## tetragonal NaLiBeGeSe4 [I-4, tetragonal], +1% uniaxial strain along [001]
hybrid DFT (HSE06) results
calculated E_gap: 3.12 eV